Si-site vacancy close to the SiO$_2$/Si$_{0.5}$Ge$_{0.5}$(001) interface with relaxed Si$_{0.5}$Ge$_{0.5}$, 3.3 Å deep in Si$_{0.5}$Ge$_{0.5}$ from interface 2, site coordinated by 2 Ge and 2 Si
functional: HISS
remark: one site in one model; shallow levels aren't counted; a nearby site is lower; a lower state of another sort isn't counted; includes a wider rearrangement of the stack
equilibrium trap charge state with the Fermi level at E$_v$ of Si$_{0.5}$Ge$_{0.5}$: 0.00 e
equilibrium charge state with E$_F$ at the conduction band edge of Si$_{0.5}$Ge$_{0.5}$: -2 e